second transition state in the aqueous cleavage of the B-O bond of B(OH)2-OB(OH)2 (a cluster model of B2O3) by acid hydrolysis with H3O⁺, 3 further explicit waters, etchant at 1 mol/L, associative path; at this point: H transfer | ωB97M-V/SMD//B3LYP-D4 | B(central)–O(leaving) Wiberg index: 0.61 | partial charge on the central B from IAO population analysis: 0.93 e | charge of the departing O atom in the intrinsic atomic orbital basis: -0.68 e
2nd TS for B-O cleavage with HF2⁻(aq) as the etching species and the B(OH)2-OB(OH)2 cluster standing in for B2O3, 3 further explicit waters, etchant at 1 mol/L, associative path; at this point: B-O breaks and H transfer | ωB97M-V/SMD//B3LYP-D4 | B(central)–O(leaving) Wiberg index: 0.27 | partial charge on the central B from IAO population analysis: 1.00 e | charge of the departing O atom in the intrinsic atomic orbital basis: -0.71 e
the first transition state in the aqueous cleavage of the B-O bond of B(OH)F-OSi(OH)3 (a cluster model of borosilicate glass) by OH⁻, 3 further explicit waters, etchant at 1 mol/L, associative path; at this point: B-O forms and H transfer | ωB97M-V/SMD//B3LYP-D4 | B(central)–O(leaving) Wiberg index: 0.93 | partial charge on the central B from IAO population analysis: 0.99 e | charge of the departing O atom in the intrinsic atomic orbital basis: -0.90 e | Wiberg index for the partially formed B-O bond: 0.26
the first transition state in the aqueous cleavage of the B-O bond of B(OH)2-OSi(OH)3 (a cluster model of borosilicate glass) by H3PO4, 2 further explicit waters, etchant at 1 mol/L, associative path; at this point: B-O forms | ωB97M-V/SMD//B3LYP-D4 | B(central)–O(leaving) Wiberg index: 0.86 | partial charge on the central B from IAO population analysis: 0.92 e | charge of the departing O atom in the intrinsic atomic orbital basis: -0.89 e | Wiberg index for the partially formed B-O bond: 0.31
first transition state for H3PO4-assisted hydrolysis of the B–O bond in B(OH)2-OB(OH)2 (B2O3 cluster model) in aqueous solution, 3 further explicit waters, etchant at 1 mol/L, associative path; at this point: B-O forms | ωB97M-V/SMD//B3LYP-D4 | B(central)–O(leaving) Wiberg index: 0.86 | partial charge on the central B from IAO population analysis: 0.95 e | charge of the departing O atom in the intrinsic atomic orbital basis: -0.73 e | Wiberg index for the partially formed B-O bond: 0.25